We ran RPBE on Mn migration along the Σ5 (310)[001] symmetric tilt grain boundary in fcc Ir (remark: the same calculation in r2SCAN missed its lab check) and found that its solute segregation energy from the preferred site in bulk iridium (negative for binding) is -0.10 eV.